First-principles data

formula, space group, functional, E_form [eV per atom], measured
LiPt2Cu, "Pmm2, #25", DFT (PBEsol), -0.36, -
Zr3S4, Pm-3m, r²SCAN+rVV10, -1.75, -
RbTlTe3, "C2/c, #15", r²SCAN+rVV10, -0.54, -
LaSiAsO6, "P312, #149", r2SCAN meta-GGA, -2.65, -
CsTaWN4, "P31c, #159", r2SCAN meta-GGA, -0.88, -
GaSeBr, "Pnma, #62", r²SCAN+rVV10, -0.83, -
ThSi2-type barium digermanide, -, r2SCAN meta-GGA, -0.58, -
Ni2TaAl, Fm-3m, r2SCAN meta-GGA, -0.47, -
LiFe2NbO6, "R-3, #148", r²SCAN+U, -2.13, -
Ca3In2Si3O12, Ia-3d, r2SCAN meta-GGA, -2.94, -
LiScCdP2, "P3m1, #156", r²SCAN+rVV10, -0.93, -
kotulskite (palladium monotelluride), -, rev-vdW-DF2, -0.34, "formation enthalpy -37.7 kJ/mol, or -0.195 eV/atom (kotulskite, 298.15 K)"
CeSi5, "Immm, #71", r2SCAN meta-GGA, -0.18, -
Ca3Pd2H7, "I4/mmm, #139", r²SCAN+rVV10, -0.62, -
Nd2CBr2, "P-3m1, #164", r²SCAN+rVV10, -1.41, -
Rb4Ga4SiBr12, P1, r²SCAN+rVV10, -1.28, -